First-principles data

ωB97M-V/SMD//B3LYP-D4 run on Ge(GeH₃)₃-OH dissolved in water, pre-attack state, target bond denoted by the dash finished: Ge-O Wiberg bond order (bond to the leaving group) = 0.73, intrinsic atomic orbital charge on the central Ge = 0.46 e, intrinsic atomic orbital charge on the leaving O = -0.89 e, HOMO energy = -8.948 eV, LUMO energy (may be a diffuse state) = 0.971 eV
PBEsol on HSE06 geometries run on monoclinic ZrO₂, H–C complex (Hᵢ–C_O), charge 0, spin 1/2, on the O site with 3 Zr at a mean 2.09 Å, about C1 symmetry, nucleus: H with 1 C at 1.10 Å and 1 Zr at 2.25 Å, part of the defect, 1.1 Å from the atom with the most spin (remark: this charge is never the stable one) finished: isotropic ¹H hyperfine coupling a = -29.7 MHz, axial ¹H hyperfine coupling b (A∥ = a + 2b) = -14.5 MHz, net spin on the atom (in its Voronoi cell) = 0.060 electrons
rev-vdW-DF2 run on pristine Ge(001)(2×1), band of the umbrella of SiH3 bonded to Si (one mode per cell) at the reacting site after the step Si2H6(g) → Si2H5* + H* (at neighbouring atoms of two dimers in one row (bare Ge and bare Ge)), 2.6 nm² supercell (remark: not checked against measurements; the product may have lower forms) finished: infrared intensity (per cell, field normal to the surface) = 1.7 km/mol
ωB97M-V//ωB97X-D3(BJ) run on the gas-phase dissociative electron attachment e⁻ + TaF5(NH3) → TaF4(NH3) + F⁻ (remark: not checked against measurements) finished: thermochemical threshold energy at 0 K = 2.96 eV
CCSD(T)//ωB97X-D3(BJ) run on reaction GeHFCl₂(g) + e⁻ → GeFCl₂⁺(g) + H(g) + 2e⁻ (remark: not checked against measurements) finished: thermochemical threshold energy at 0 K = 12.32 eV
r2SCAN on r2SCAN+rVV10 geometries run on hydrogenated amorphous carbon (a-C:H, 36 at.% H, C₉₆H₅₄ cell), reaction C=C + HF → C(F)-CH of one molecule with one C=C bond, at one 1.34 Å bond picked as typical, with the attacked C bonded to 3 C, and the double bond's other C to 1 H and 2 C at angles of 118° and 118° to the bond (remark: not checked against measurements; the glass is a bond-switching model) finished: energy of the molecule beside the bond before it reacts (relative to the free gas and the empty glass) = 1.17 eV
r2SCAN-D4//ωB97X-D3(BJ) run on gas-phase dissociative electron attachment e⁻ + TeMeBr → TeBr + CH3⁻ (remark: not checked against measurements) finished: thermochemical threshold energy at 0 K = 2.12 eV
DFT (PBEsol) run on orthorhombic PtSi (Pnma, no. 62), P replacing Pt (PPt) (remark: not checked against measurements; the crystal distorts easily, so it may depend on the cell) finished: formation energy relative to that of P's most stable site (extreme Pt-rich limit, where a native defect costs no energy) = 1.69 eV, formation energy relative to that of P's most stable site (extreme Si-rich limit, where a native defect costs no energy) = 0.00 eV, formation energy relative to that of P's most stable site (chemical potentials midway between their two extremes) = 0.73 eV
ωB97M-V//ωB97X-D3(BJ) run on gaseous Mo(NH2), name: amidomolybdenum finished: Mo 5s share of the extra electron's orbital in the relaxed anion = 85 %, Mo 4d share of the extra electron's orbital in the relaxed anion = 4 %, share of the extra electron's orbital in the relaxed anion that lies outside the free atoms' occupied shells = 9 %, root-mean-square radius of the extra electron's orbital in the relaxed anion = 2.9 Å
r2SCAN meta-GGA run on amorphous In-Ga-O (In:Ga = 1:2) containing one interstitial O₂ molecule, void-adjacent site, q = 0 geometry: triplet O₂, d(O–In) = 2.48 Å, no metal bond on the second O, E_F = E_CBM, referenced to gas-phase O₂ (remark: a learned potential made the glass; not checked against measurements, and a related check on crystals missed; without dispersion; one site in one model) finished: formation energy (charge 0) = 1.29 eV, formation energy (charge -1) = 0.65 eV, formation energy (charge -2) = 0.09 eV
PBEsol + Boltzmann transport with a constant relaxation time run on hexagonal TaSi₂, at the r2SCAN equilibrium geometry (remark: the same calculation in r2SCAN missed its lab check on Hall coefficients for a constant mean free path; the mean Hall coefficient's sign depends on the scattering that is assumed) finished: ordinary weak-field Hall coefficient at 295 K (negative if electron-like) (field along a) = -1.83 ×10⁻¹⁰ m³/C, ordinary weak-field Hall coefficient at 295 K (negative if electron-like) (field along c) = 3.77 ×10⁻¹⁰ m³/C, ordinary weak-field Hall coefficient at 295 K (negative if electron-like) (averaged over directions) = 0.040 ×10⁻¹⁰ m³/C
PBEsol (partly with r2SCAN force constants) + T-matrix and Boltzmann transport run on beta-Si₃N₄ (P6₃/m, no. 176), Mn replacing Si (MnSi), charge state -2, 5 unpaired electrons, free-carrier scattering neglected, defect concentration 1 × 10²⁰ cm⁻³, directionally averaged (remark: the same calculation in r2SCAN missed its lab check on dopants that give free carriers; the defect's scattering is probably a little low; leaves out scattering by the defect's spin or reorientation; may not be converged in the phonon mesh; this method makes the pure crystal's conductivity far too high) finished: added thermal resistivity at 300 K = 10 m K/kW
r2SCAN + transition-state theory with r2SCAN vibrations run on Cu adatom on the (100) surface of fcc Cu, unreconstructed surface (remark: this method missed its lab check) finished: log10 of the defect's own diffusion coefficient in cm²/s at 300 °C = -7.6, log10 of the surface mass-transport diffusivity δD in cm³/s at 100 °C = -27.1, log10 of the surface mass-transport diffusivity δD in cm³/s at 300 °C = -21.0, log10 of the surface mass-transport diffusivity δD in cm³/s at 400 °C = -19.4
r2SCAN meta-GGA run on Mo (Im-3m), Ti on Mo's site next to a vacancy of Mo, in the lowest form on its migration path (remark: a rival form or path lies close; the same calculation in PBEsol missed its lab check) finished: lowest principal value of the elastic dipole (positive if it expands the crystal) = -9.8 eV, middle principal value of the elastic dipole (positive if it expands the crystal) = -9.6 eV, highest principal value of the elastic dipole (positive if it expands the crystal) = -9.4 eV
r2SCAN+rVV10 run on CH₃ on (2×1) Si₀.₅Ge₀.₅(100) with the dimer dangling bonds saturated by hydrogen, one H per dimer atom, coverage 0.82 per nm², reacted: CH4 (with H from the surface, unbound) (remark: not checked against measurements; one random arrangement of the alloy; other products may be lower) finished: reactive adsorption energy from the gas (negative if exothermic) = -1.61 eV
r2SCAN molecular dynamics run on Si(100)-2×1 fully covered by Cl-Si-Si-Cl dimers, one impact of a neutral 35 eV Ar atom, incident along the normal, aimed at a point 0.1 Å from the highest Si atom, on a line that passes 0.75 Å from Cl 1.9 Å above the top and 0.10 Å from Si at the top, slab at 0 K, depths below the host's highest atom, negative above it (remark: one trajectory, not a mean) finished: gain in potential energy (at 311 fs) = 17.09 eV, gain in potential energy (at 521 fs) = 12.91 eV
LAK run on Si on Ru's site in a stack of amorphous HfO2 between Ru(0001) electrodes, in the electrode's outer plane at interface 1, at a site bonded to 1 Hf + 9 Ru, 10.5×10¹³ per cm² (remark: one site in one model) finished: Bader charge of the Si atom = -0.09 e
rev-vdW-DF2 run on amorphous SiO₂ slab bearing 4.1 OH per square nanometer of surface, band of the Si-Cl stretch of Cl bonded to Si (mixed with the skeletal bend at SiH bonded to Cl and two O; one mode per cell) at the reacting site after the step O-SiHCl2* + H2O → O-SiHCl(OH)* + HCl (earlier: SiHCl3 binds at O-H and loses Cl as HCl), 1.5 nm² supercell (remark: one small patch, and a learned potential made the glass; the product may have lower forms) finished: mean length of the stretching bonds = 2.090 Å
LAK on r2SCAN geometries run on amorphous InGaZnO4 of low density (5.24 g/cm³), In atom (with a share of the trapped electrons; neighbours O at 2.06, 2.11 and 2.13 Å; nearest metal In at 2.86 Å; 5.0 Å from the defect) at interstitial H (charge -1; as a hydroxyl; nearest metals Zn at 2.4 Å, In at 2.6 Å, In at 3.0 Å, Ga at 3.2 Å and Ga at 3.2 Å) (remark: such values missed their lab check, which had only other elements; a learned potential made the glass; metals trap two of the electrons, and in HSE06 such forms are almost never as stable as charge +1; includes a lasting rearrangement of the glass) finished: quadrupole coupling C_Q of ¹¹⁵In = 299 MHz, field-gradient asymmetry η = 0.59
scalar-relativistic r2SCAN run on single gas-phase pair of neutral H and Cl atoms, most stable electronic state found, plus sign indicates excess positive charge on the Cl side finished: dipole moment (0.25 Å apart) = -0.31 D, dipole moment (0.3 Å apart) = -0.28 D, dipole moment (0.35 Å apart) = -0.30 D, dipole moment (0.4 Å apart) = -0.37 D, dipole moment (0.45 Å apart) = -0.43 D, dipole moment (0.5 Å apart) = -0.48 D
DFT (PBEsol) run on polar orthorhombic HfO₂ (Pca2₁, no. 29), P hopping between interstitial positions, path: the lowest for long-range travel along one line, charge -1 (remark: not checked against measurements) finished: migration barrier = 0.59 eV
r2SCAN meta-GGA run on amorphous In-Ga-Zn oxide (In:Ga:Zn = 2:1:1), In atom (bonded to 6 O; to 5 O without the defect; 2.87 Å from the defect) at interstitial H (charge -1; as a hydroxyl; nearest metals In at 2.7 Å, In at 2.8 Å, In at 2.9 Å, Ga at 2.9 Å and Ga at 2.9 Å) (remark: such values missed their lab check, which had only other elements; a learned potential made the glass; metals trap two of the electrons, and in HSE06 such forms are almost never as stable as charge +1; includes a lasting rearrangement of the glass; the sign means little, as η is near 1) finished: quadrupole coupling C_Q of ¹¹⁵In = -247 MHz, field-gradient asymmetry η = 0.90
binary-encounter-Bethe (BEB) theory on Hartree-Fock orbitals with an ωB97M-V threshold run on gaseous SbO2, name: antimony dioxide (remark: not checked against measurements) finished: peak total electron-impact ionization cross section = 6.03 Å², electron energy at the peak of the ionization cross section = 82 eV
B3LYP-D4/C-PCM with 12 explicit outer waters run on aqueous [AlF3(H2O)3], octahedral, singlet finished: mean bond length from Al to F = 1.796 Å, mean bond length from Al to water = 1.958 Å, number of hydrogen bonds donated to the outer waters = 6, number of hydrogen bonds accepted from the outer waters = 5